Calculated properties

Task: estimate the RPBE on rescaled rev-vdW-DF2 geometries result for the B adatom on Cu(111) (2.0 B/nm², most stable site) (remark: the same calculation in rev-vdW-DF2 missed its lab check on pure metals).
Answer: adsorption energy (B taken from gaseous BH3 minus 3/2 H2, negative if exothermic) 1.21 eV